First-principles data

Within rev-vdW-DF2, the band of the Si-O stretch of OH bonded to Si (mixed with the motion of the slab's own bonds; 4 modes per cell) at the reacting site before the step O-H* + Hf(NEtMe)4 → O-Hf(NEtMe)3* + HNEtMe on amorphous SiO2 with a surface OH density of 4.1 nm⁻² (lateral cell size 1.5 nm²) (remark: one small patch, and a learned potential made the glass) is found to have an average bond length for the stretching mode of 1.633 Å. The band of the Ge-H stretch of GeH bonded to Ge and two Si (one mode per cell) at the reacting site after the step PH3(g) → PH2* + H* (at the two atoms of one dimer (bare Ge and bare Ge)) on pristine Si(001)(2×1) (lateral cell size 2.4 nm²) was studied in r2SCAN+rVV10 (remark: the product may have lower forms), where its average bond length for the stretching mode equals 1.537 Å and its Cartesian IFC between the bonded atoms in the bond direction equals 15.3 eV/Å².